Simulation summary

calcium magnesium nitride (Ca3MgN) (space group Pm-3m, no. 221) by GGA-PBEsol => Drude plasma energy (mean over directions) 3.575 eV, resistivity times mean free path, ρλ (mean over directions) 16.43 10⁻¹⁶ Ω m², Poisson's ratio (Hill average) 0.226, longitudinal speed of sound in a polycrystal 6.286 km/s, transverse speed of sound in a polycrystal 3.740 km/s, elastic Debye temperature 425.8 K
cadmium arsenide (CdAs2) (space group I4122, no. 98) by GGA-PBEsol => bulk modulus 45 GPa
CsAcSeTe (space group R3m, no. 160) by r2SCAN meta-GGA => electron effective mass 0.52 electron masses
magnesium mercury telluride (Mg3HgTe4) (space group P-43m, no. 215) by GLLB-SC => theoretical band gap 2.1 eV
Mn (space group R-3m, no. 166), at 5 GPa by HSE06 hybrid DFT => theoretical band gap 0.0 eV; vs experiment: Mn (phase not stated) at ambient pressure: band gap = 0 eV (a metal, no gap)
AgCu2Sn2 intermetallic (space group P-6m2, no. 187) by AM05 => volume 19 Å³ per atom
Ag4RhCu intermetallic (space group I422, no. 97) by MS-B86bl (remark: doubtful: it includes the strain energy of another functional's geometry) => formation energy 0.3 eV per atom
Sn3Ge2S10 (space group P-3m1, no. 164) by r²SCAN+rVV10 => bulk modulus 37 GPa
MgYZn2Pb intermetallic (space group I-4m2, no. 119) by DFT-LDA => density of states within about 0.2 eV of the Fermi level 0.242 states/eV per atom
LuScAs2O8 (space group I-4m2), +4.5% shear strain between [001] and [100] by r2SCAN meta-GGA => mean distance to the nearest neighbour 1.765 Å
BaCaAg2Zn2 intermetallic (space group P-3m1, no. 164) by MS-B86bl => density of states within about 0.2 eV of the Fermi level 0.607 states/eV per atom
Pd2In3 intermetallic (space group P-3m1, no. 164), +1% uniaxial strain along [11-20] by HISS => lowest optical phonon at the zone centre (negative if imaginary) 88.69 cm⁻¹